First-principles data

## L12 TiAl3 (Pm-3m), Re substituting for Al, 1 in 24
r²SCAN results
lattice constant a: 3.950 Å
mean distance from the doped site to its 12 nearest neighbours: 2.750 Å
change in volume per atom: -0.432 %

## orthorhombic Nb5Si3 (pentaniobium trisilicide) (Fmmm), Ir substitutional on Si (10-fold site), 1-in-12 replacement
r²SCAN results
lattice constant a: 9.335 Å
lattice constant b: 9.347 Å
lattice constant c: 11.88 Å
mean distance from the doped site to its 10 nearest neighbours: 2.796 Å
change in volume per atom: 0.558 %

## tetragonal ordered In0.875Ga0.125As (I-4m2), Sn substitutional on In (site 3 of 3), 1-in-14 replacement
GGA-PBEsol results
lattice constant a: 8.583 Å
lattice constant c: 12.07 Å
mean distance from the doped site to its 4 nearest neighbours: 2.643 Å
change in volume per atom: 0.815 %

## monoclinic intermetallic Y2Pt2In3 (C2/m)
r²SCAN results
lattice constant a: 10.42 Å
lattice constant b: 4.363 Å
lattice constant c: 7.381 Å

## monoclinic Ba4Ge2O (P2_1/m), Al substitutional on Ge (site 1 of 2), 1-in-8 replacement
r²SCAN results
lattice constant a: 7.951 Å
lattice constant b: 7.446 Å
lattice constant c: 8.589 Å
mean distance from the doped site to its nearest neighbour: 2.636 Å
change in volume per atom: 1.423 %

## monoclinic ZnAl4GeN6 (Cm), As substitutional on N (site 4 of 4), 1-in-18 replacement
HSE06 results
lattice constant a: 5.512 Å
lattice constant b: 9.540 Å
lattice constant c: 5.126 Å
mean distance from the doped site to its 4 nearest neighbours: 2.267 Å
change in volume per atom: 4.728 %

## orthorhombic In3Ga5P5As3 (Pmm2)
r²SCAN results
lattice constant a: 4.016 Å
lattice constant b: 4.022 Å
lattice constant c: 22.93 Å

## TiIr2In (I4/mmm), Hf substituting for Ti, 20% Hf
r²SCAN results
lattice constant a: 4.223 Å
lattice constant c: 7.141 Å
mean distance from the doped site to its 12 nearest neighbours: 2.867 Å
change in volume per atom: 1.519 %